Simulation summary

[PBEsol] CoCrFeO4 [Imma], neutral H at an interstitial site (H_{i}), 28-atom simulation cell (remark: not the ground state): density of states within about 0.4 eV of the Fermi energy = 0.508 states/eV per atom, spin polarization near EF = -54.06 %, M_tot per cell = 27 Bohr magnetons, highest spin magnetic moment among all atomic sites = 3.263 Bohr magnetons
[HSE06] AuCu3-type UPb3 [Pm-3m], Al substituting for Pb, 1 in 24 (remark: not the ground state): density of states within about 0.4 eV of the Fermi energy = 0.490 states/eV per atom, spin polarization near EF = 10.35 %, M_tot per cell = 23.42 Bohr magnetons, highest spin magnetic moment among all atomic sites = 2.726 Bohr magnetons
[PET-OMat-S (machine-learned potential)] Sc7Co2S2 [Imm2]: GH = 42.49 GPa, aggregate Young's modulus Y (VRH) = 108.6 GPa, Voigt-Reuss-Hill Poisson ratio ν_VRH = 0.278, aggregate compressional wave velocity VP = 5.853 km s⁻¹, isotropic aggregate VS = 3.244 km s⁻¹, Debye temperature (elastic) = 406.3 K
[rVV10] SiBiTe3 [P-31m]: lowest q = 0 optical phonon frequency ν_opt (minus sign if imaginary) = 20.17 cm⁻¹